{"formula": "CdLaSbO", "sg": "P4/nmm, no. 129", "case": "300 K", "xc": "r2SCAN meta-GGA", "phonon frequency at 50% of cumulative κ_lat (grain size 100 nm) [cm^-1]": 58, "phonon frequency at 90% of cumulative κ_lat (grain size 100 nm) [cm^-1]": 294}